DFT results

Calculations on *SiHI → *SiI + *H over Mo(321) with optB88-vdW//rev-vdW-DF2 (remark: the same calculation in rev-vdW-DF2 missed its lab check) yield a barrier height from the adsorbed reactant to the transition state of 0.04 eV. With r2SCAN+rVV10//rev-vdW-DF2, we obtain for the reaction Ru(CH3C(O)CHC(CH2)O)(acac)(CO)2* → Ru(acac)(CO)2* + CH3C(O)CHC(CH2)O* on Ru(10-15) (acac: acetylacetonate) (remark: the same calculation in rev-vdW-DF2 missed its lab check; the barrier may be far too high, as the path may not begin at the reactant's lowest pose) a barrier height from the adsorbed reactant to the transition state of 0.54 eV.